Simulation summary

Q: What does CCSD(T)//ωB97X-D3(BJ) give for the gas-phase bond fission of InFBr yielding InF + Br (remark: not checked against measurements)?
A: The BDE(0 K) is 1.16 eV.

Task: estimate the PBEsol on HSE06 geometries result for a defect pair of a N dopant on a C site and a C-site vacancy (N_C–V_C) in 4H-silicon carbide (4H polytype, charge 0, spin 1/2, on the hexagonal site of C and the quasi-cubic site of C, about Cs symmetry, nucleus: Si with 2 C at 2.01 Å and 3 Si at 2.37 to 2.63 Å, 2.63 Å from the atom with the most spin) (remark: the isotropic part lacks core polarization).
Answer: ²⁹Si isotropic hyperfine coupling constant 34.7 MHz and anisotropic HF interaction constant b for ²⁹Si (defined by A∥ = a + 2b) -7.25 MHz

Q: What does HSE06 on r2SCAN geometries give for an In atom (bonded to 6 O at 2.04 to 2.44 Å) in a-InGaZnO₄ at a low density of 5.24 g/cm³ (defect-free quenched configuration #4) (remark: such values missed their lab check, which had only other elements; a learned potential made the glass; the sign means little, as η is near 1)?
A: The ¹¹⁵In NQCC (C_Q) is 352 MHz.

Task: estimate the optB88-vdW//rev-vdW-DF2 result for the dissociation of adsorbed CH₂N into adsorbed HCN and H on the Hf/N-terminated HfN(100) surface (remark: not checked against measurements; the program warned about an electronic state).
Answer: ΔE of reaction with adsorbates at infinite separation -0.23 eV